DFT results

Crystal & Symmetry & Case & Functional & Remark & Result \\
\hline
amorphous indium gallium zinc oxide with an atomic ratio of In:Ga:Zn = 3:1:1 & - & O atom (neighbours Ga at 1.90 Å (which has 5 O), In at 2.01 Å (4 O), In at 2.03 Å (5 O); 2.67 Å from the defect) at an O vacancy (charge 0; the missing O was bonded to 4 In; nearest metals In at 1.9 Å, In at 2.3 Å, In at 2.6 Å, In at 2.6 Å and In at 2.8 Å), 1 eV line broadening, absolute energy scale set by the measured peak of ZnO & r²SCAN with half a core hole & such values missed their lab check; a learned potential made the glass; it may ionize in a larger cell & O K-edge XANES onset energy at σ = 0.25 Mb 531.06 eV; O K-edge XAS centroid (528–548 eV) 538.98 eV; oxygen K-edge absorption peak energy (1st of 4 peaks) 533.5 eV; E_peak (O K-edge XAS, 2nd of 4 peaks) 536.1 eV; position of the 3rd of 4 oxygen K-edge X-ray absorption peaks 540.2 eV; O K-edge XAS peak position (4th of 4 peaks) 546.2 eV \\
anatase polymorph of TiO₂ with 3 V and 1 Li incorporated substitutionally at Ti sites for every 16 formula units & - & minimum-energy configuration among those examined, symmetry P1, at zero applied stress, ideal anatase axes ordered a ≤ b & LDA & not checked against measurements; the cell is polar, so this may be a frozen ferroelectric's response; includes local shifts around the defects & ionic contribution to the polarization based on formal charges 8.1 μC/cm² \\
amorphous indium gallium zinc oxide with an atomic ratio of In:Ga:Zn = 4:1:1 & - & O atom (bonded to 3 In and 1 Zn; 3.73 Å from the defect) at interstitial H (charge -1; as a hydroxyl; nearest metals Ga at 2.5 Å, Ga at 2.5 Å, In at 2.6 Å, In at 2.7 Å and In at 2.8 Å) & r2SCAN & not checked against measurements; a learned potential made the glass; the structure isn't a minimum in HSE06; metals trap two of the electrons, and in HSE06 such forms are almost never as stable as charge +1; without the cell's charged background, about 0.2 eV higher per unit of positive charge; with the core hole its sign may differ & O 1s binding energy shift in the initial-state approximation, relative to the O mean in the pristine film 0.48 eV; initial-state ΔBE(O 1s) vs. the same atom without the defect 0.29 eV \\
decomposition of Ti(CH₃)Cl₃* into Ti(CH₃)Cl₂* and Cl* over Si-terminated C54 TiSi₂(111) with CH₃ preadsorbed at 8.8 × 10¹⁴ cm⁻² & - & in-plane cell area 1.36 nm² & RPBE//rev-vdW-DF2 & the surface itself rearranges; an adsorbed state may be short-lived; it may split as it lands; the barrier may be too high, as the path starts above the reactants' lowest state; the layer rearranges into a higher form than its reference, and a lower one may exist; may include a further rebuilding of the surface; the reactant is unbound in this method, so this means little & Ea from the adsorbed reactant 3.43 eV \\
clean W(110) & - & O atom (bonded to C and Al, and to W of the surface) of intact adsorbed AlMe2(OiPr), coverage 0.88 × 10¹⁴ cm⁻² & PBEsol ΔSCF on r²SCAN+rVV10 geometries & its lab check passed, but had no case like this; at best metastable, as a reacted form is lower & O 1s core-level binding energy relative to EF (calibrated against one experimental peak) 531.85 eV \\
AlTa₂C & #194 & point defect Pt_C & PBEsol on r²SCAN geometries & not checked against measurements & defect formation energy of dissolved Pt, carbon chemical potential from diamond, Pt from its bulk 6.87 eV \\
bare wurtzite ZnO(10-10) & - & ordered monolayer of the phosphonic acid C6H6F9O3P (R-PO(OH)2 → RPO3H* + H*, R = 1H,1H,2H,2H-perfluorohexyl, H* on a surface anion) & r²SCAN+rVV10 on rev-vdW-DF2 geometries & not checked against measurements; a small difference, which magnifies errors & ΔE per added molecule (1.99 → 2.39 molecules/nm², ΔE < 0 favorable) -3.7 eV; ΔE per added molecule (2.39 → 2.98 molecules/nm², ΔE < 0 favorable) -4.3 eV \\
Zn₀.₆₇Mg₀.₃₃O (wurtzite), Si content 4.17% of cation sites, compensating cation vacancies 4.17% of cation sites & - & fully relaxed, one Zn₂₈Mg₁₆Si₂O₄₈ SQS, uniform switching through the layered hexagonal (P6_3/mmc) structure & r2SCAN & not checked against measurements & energy barrier for polarization reversal 46.3 meV per formula unit; relative energy of the reversed state (initial state = 0, dopants not redistributed) -4.3 meV per formula unit; Psp (half the switching charge along c) 80.2 μC/cm² \\
4H-SiC & - & (Ti_Si–N_C) defect complex, 4H polytype, charge +1, on the C site with 4 Si at 1.88 to 1.90 Å and the Si site with 4 C at 1.88 to 1.89 Å, atom: Ti with 3 C at 1.98 to 2.01 Å and 1 N at 2.03 Å, part of the defect & r2SCAN & - & Ti Bader charge q (ground state) 1.80 e \\
amorphous Si₄₀O₇₀ cell representing SiOₓ at x = 1.75 & - & one He atom, at one cell's bottleneck, in a ring of 7 Si and 7 O atoms, centred 2.07 Å from the nearest atom of the undisturbed glass, closest contact He to O 2.28 Å & r²SCAN+rVV10 & not checked against measurements; the glass is a bond-switching model & permeation activation energy EP (maximum along the most favorable pathway through the glass, measured from the free gas) 0.37 eV; zero-point contribution to the permeation barrier 0.05 eV \\
the reaction cyclo[CH2CHCHCHCHCH]* → C6H6* + H* on Ir(100) & - & - & harmonic transition-state theory on rev-vdW-DF2 & this method missed its lab check on barriers & log10 of the forward rate coefficient in s⁻¹ at 200 °C 7.9; log10 of the forward rate coefficient in s⁻¹ at 300 °C 8.9; log10 of the forward rate coefficient in s⁻¹ at 400 °C 9.5; log10 of the reverse reaction rate per site in s⁻¹ at unit coverages and 300 °C 1.5 \\
rutile TiO₂ & - & point defect Os_Ti, charge +1, spin 3/2, about D2h symmetry, nucleus: Ti with 6 O at 1.91 to 2.01 Å, 3.6 Å from the atom with the most spin, mean of 4 alike & PBEsol on HSE06 geometries & - & ∫(ρ↑ − ρ↓) dV over the atom's Voronoi cell 0.023 electrons \\
pyridine adsorbed on TiN(111), with a full layer of F in the places of the next N & - & coverage 1.08 × 10¹⁴ cm⁻², molecular state & r²SCAN+rVV10 & not checked against measurements; an idealized termination & adsorption energy, defined as E(adsorbate/surface) − E(surface) − E(free adsorbate) -0.46 eV \\
surface step Ru(acac)3* → Ru(CH₃C(O)CHC(CH₂)O)(acac)2* + H* on a slab of Ru(0001) carrying 5.0 preadsorbed CH₃ per nm² & - & 1.59 nm² cell, acac: acetylacetonate & RPBE//rev-vdW-DF2 & any barrier to entering the layer is left out & transition-state energy relative to the gas-phase reactant 3.48 eV \\
an adlayer of CH on Al-terminated NiAl(100) & - & 1.0 nm² cell & rev-vdW-DF2 & not checked against measurements; lies above a mixture of thinner and denser layers in rev-vdW-DF2 & ΔEf per adsorbate at 6.0 nm^-2 vs. CH₄(g) and H₂(g), mean 1.11 eV \\
H-Si(110) surface with each top Si atom singly terminated & - & etch step (*Si)(*SiH)Si(OH)2 + HF(g) → (*Si)SiF(OH)2 + *SiH2 (HF breaking the Si-Si chain bond; once the site has reacted with 1 H2O), simulation cell of 1.25 nm² & RPBE//r²SCAN+rVV10 & r2SCAN+rVV10 missed its lab check on barriers & activation barrier relative to the adsorbed reactants 1.72 eV; saddle-point energy relative to the separated-reactant asymptote 1.43 eV; back-reaction barrier 1.41 eV \\